Formula & System & Functional & Remark & Arrhenius activation energy at 400 °C, relative to the adsorbed state [eV] & lg(k/s⁻¹) for the reaction starting from the adsorbed state, 400 °C & log₁₀ of the forward reaction rate per surface site (s⁻¹) at 400 °C, back reaction ignored \\
\hline
W (110), bare & reaction [C5H7O2]* + MoOCl4 → Cl* + [C5H7O2]MoOCl3* at a full inhibitor layer of acetylacetone (enol) (bound by Hacac → C5H7O2* + ½ H2; 2.7 per nm²), in-plane cell area 1.48 nm², pressure of the gas 10 Pa & transition-state theory on rev-vdW-DF2//r2SCAN+rVV10 & not checked against measurements; each molecule is taken to wait as the bound ion; from a constrained structure, not a true saddle; other bonds change too; the adsorbed precursor is ionized, so this holds only at about one per cell; the top may be a constrained point on the way into the layer; with estimated vibrations & 0.74 & 6.3 & 3.3 \\